bare Ir(111), ordered monolayer of the alcohol C4H10O (R-OH → RO* + ½ H2, R = butyl), 3.93 molecules per nm², 1 per cell by rev-vdW-DF2 (remark: not checked against measurements) -> φ (uncoated substrate) 5.78 eV
(111) face of bare aluminum, ordered monolayer of the phosphonic acid C18H39O3P (R-PO(OH)2 → RPO3* + H2, R = octadecyl), 3.63 molecules/nm², 1 per cell by BEEF-vdW on rev-vdW-DF2 geometries (remark: not checked against measurements) -> φ (uncoated substrate) 4.29 eV
(111) face of bare nickel, ordered monolayer of the phosphonic acid C12H27O3P (R-PO(OH)2 → RPO3H* + ½ H2, R = dodecyl), 3.21 molecules/nm², 1 per cell by optB88-vdW on rev-vdW-DF2 geometries (remark: not checked against measurements; noisy by about 0.05 eV) -> φ (uncoated substrate) 5.39 eV
(111) face of bare rhodium, ordered monolayer of the phosphonic acid C2H7O3P (R-PO(OH)2 → RPO3H* + ½ H2, R = ethyl), 4.6 molecules/nm², 2 per cell by optB88-vdW on rev-vdW-DF2 geometries (remark: not checked against measurements; noisy by about 0.05 eV) -> φ (uncoated substrate) 5.47 eV
bare Ti(0001), ordered monolayer of the thiol C18H38S (R-SH → RS* + ½ H2, R = octadecyl), 3.85 molecules per nm², 2 per cell by rev-vdW-DF2 (remark: not checked against measurements; r2SCAN+rVV10's magnetism here may be an artefact) -> φ (uncoated substrate) 4.59 eV
clean β-Mo2N-structure W2N(001), tetragonal phase, ordered monolayer of the carboxylic acid C9H18O2 (R-COOH → RCOO* + ½ H2, R = octyl), 3.64 molecules/nm², 2 per cell by r2SCAN+rVV10 on rev-vdW-DF2 geometries (remark: not checked against measurements) -> φ (uncoated substrate) 3.92 eV